Simulation summary

* Co-Cu compound CoCu in P-3m1: EAM (force field) bulk modulus 145 GPa
* Mn-Fe-Ni compound MnFe8Ni3 in Pmmm: SevenNet-0 (machine-learned potential) shear modulus (Hill average) 53.27 GPa, Young's modulus (Hill average) 145.8 GPa, Poisson's ratio (Hill average) 0.369, longitudinal speed of sound in a polycrystal 5.639 km/s, transverse speed of sound in a polycrystal 2.570 km/s, elastic Debye temperature 380.7 K
* lanthanum zinc platinum oxide (La2ZnPtO6) in C2/m: r2SCAN calculated band gap 2.05 eV
* hafnium nickel silicide (Hf2Ni3Si4) in P-3m1: PBEsol calculated band gap 0.00 eV
* cobalt platinum nickel silicide (CoPtNi2Si5) in Imm2: PET-OMat-S (machine-learned potential) (remark: without LO-TO splitting) highest zone-center phonon 405 cm⁻¹
* 1T-HfTe2 in P-3m1, -1.6% uniaxial strain along [11-20]: rev-vdW-DF2 density of states within about 0.2 eV of the Fermi level 0.299 states/eV per atom, mean Fermi velocity 4.849 10⁵ m/s, energy relative to the unstrained cell 1.703 meV/atom, uniaxial stress, positive in tension -1.109 GPa
* Co-Rh-Al compound CoRhAl6 in R3m: PBEsol volume 14.7 Å³ per atom
* SO2 in Aea2, under 6 GPa pressure: r2SCAN+D3(BJ) calculated smallest direct gap 3.247 eV
* Ru2BC in P-6m2: PBEsol (remark: doubtful: the average over energy may be far from the value at the Fermi level itself, and can even change the other way) density of states within about 0.4 eV of the Fermi level 0.386 states/eV per atom
* AsOF in P21, biaxial ε∥ = -0.5%, (010) plane: rev-vdW-DF2 volume 16.4 Å³ per atom
* barium strontium mercury silicide (BaSrHgSi) in F-43m: PET-OMAD-S (machine-learned potential) (remark: without LO-TO splitting) highest zone-center phonon 141 cm⁻¹
* silver molybdenum bromide (Ag2MoBr6) in R-3, +1% strain applied along the [11-20] axis: r2SCAN+rVV10 volume 27.0 Å³ per atom